Computed values

Formula & Case & Theory & Remark & Lattice thermal conductivity κ$_L$ at 300 K for a boundary mean free path of 20 nm [W/(m·K)] & Lattice thermal conductivity κ$_L$ at 300 K for a boundary mean free path of 100 nm [W/(m·K)] & Lattice thermal conductivity κ$_L$ at 300 K for a boundary mean free path of 1000 nm [W/(m·K)] \\
\hline
zincblende SiC & substitutional lithium impurity at the carbon site, net charge +1, 2 unpaired e⁻, Li relaxes off-site to a V-Li_i-like complex, 1E20 defects/cc, no scattering by free electrons or holes & HSE06 (partly with r2SCAN force constants) + T-matrix and Boltzmann transport & the same calculation in r2SCAN missed its lab check on dopants that give free carriers; the defect's scattering is probably a little low; leaves out scattering by the defect's spin or reorientation; may not be converged in the phonon mesh; from a small supercell, whose images affect the defect strongly; rough, as a distortion around the defect is nearly unstable & 27.1 & 51.4 & 67.9 \\
c-In$_2$O$_3$ & substitutional cobalt impurity at the indium site, S$_6$-symmetry In site, charge +1, N↑ − N↓ = 1, free carriers not scattering phonons, 1e20 cm⁻³ defects & PBEsol (partly with r2SCAN force constants) + T-matrix and Boltzmann transport & the same calculation in r2SCAN missed its lab check on dopants that give free carriers; the defect's scattering is probably a little low; leaves out scattering by the defect's spin or reorientation; the change in the bonds probably reaches beyond the atoms calculated; sensitive to a small gap between the defect's levels & 3.38 & 5.64 & 9.54 \\